Simulation summary

Q: What does RPBE give for Pb₅SSe₂Te₂(112̄0) surface (space group R3m, rhombohedral) (8.8 Å thick)?
A: The IP is 4.6 eV.

Q: What does r2SCAN give for RuRhAl₂ (space group P4/mmm, tetragonal)?
A: The electronic DOS in a window of about ±0.2 eV centered on the Fermi energy is 0.362 states/eV per atom and the mean carrier speed at the Fermi energy is 6.128 10⁵ m/s.